Simulation summary

Compound, Space group, Method, Average electron effective mass [m₀]
TiKCsSeS2, "C2/m, monoclinic", r2SCAN+rVV10, 4.50
CdNa2Cl4, "Pbam, orthorhombic", r2SCAN meta-GGA, 0.45
ZnTlLiSe2, "C2/m, monoclinic", r2SCAN meta-GGA, 0.33
RbHS3, "P2_1, monoclinic", r2SCAN+rVV10, 2.90
K3RbSb2O5, "Cm, monoclinic", r2SCAN meta-GGA, 1.60
CsSCN (caesium thiocyanate), "Pnma, orthorhombic", r2SCAN+rVV10, 1.00
Sr2BaTeO6, "R-3, rhombohedral", r2SCAN meta-GGA, 0.47
MnLa2CaO6, "R-3, rhombohedral", r2SCAN+U, 2.70
Cr3Na3GeSe8, "R-3m, rhombohedral", r2SCAN meta-GGA, 0.47
Li3B7O12, "P-1, triclinic", r2SCAN meta-GGA, 0.75
Sm2Mn3Sb4S12, P-1, r2SCAN meta-GGA, 0.63
AsTeS3, "P2_1/c, monoclinic", r2SCAN+rVV10, 0.38
MnBa2TlCl8, "P-1, triclinic", r2SCAN+U+rVV10, 21.00
TcSeS, F-43m, r2SCAN meta-GGA, 0.42
FeCoYO5, "P2_1/c, monoclinic", r2SCAN+U, 16.00
VNd3O4Se3, "Pm, monoclinic", r2SCAN meta-GGA, 2.50